Os2CsO6 (I4_1/amd, tetragonal), Cl_O defect, 1 in 24 | r²SCAN+D3(BJ) | mean density of states in a window of roughly ±0.4 eV centred on E_F 0.509 states/eV per atom
Cd4HfSrSb4 (P2/m, monoclinic) | GGA-PBE | mean density of states in a window of roughly ±0.4 eV centred on E_F 0.376 states/eV per atom
Ir4Mn3Al (Im-3m), Ge substituting for Mn, 1 in 12 | GGA-PBE | mean density of states in a window of roughly ±0.4 eV centred on E_F 0.559 states/eV per atom | electron spin polarization in an energy window around E_F 68.14 % | total spin moment m_s of the cell 44.8 Bohr magnetons | largest local magnetic moment (spin contribution) 3.452 Bohr magnetons
Hf2Al4C5 (C2/m, monoclinic) | BLYP | mean density of states in a window of roughly ±0.4 eV centred on E_F 0.147 states/eV per atom
SnCa2PCl3 (P4/mmm, tetragonal), Se_P defect, 1 in 4 | r²SCAN | mean density of states in a window of roughly ±0.4 eV centred on E_F 0.145 states/eV per atom
Ti4FeCo5Ga2 (Amm2) | GGA-PBEsol | mean density of states in a window of roughly ±0.4 eV centred on E_F 1.243 states/eV per atom | electron spin polarization in an energy window around E_F -10.22 % | largest local magnetic moment (spin contribution) 1.852 Bohr magnetons
CuCaP (P6_3/mmc, hexagonal) | LDA (remark: doubtful: the average over energy may be far from the value at the Fermi level itself, and can even change the other way) | mean density of states in a window of roughly ±0.4 eV centred on E_F 0.210 states/eV per atom
RuO2 (P42/mnm) | revTPSS | mean density of states in a window of roughly ±0.4 eV centred on E_F 0.598 states/eV per atom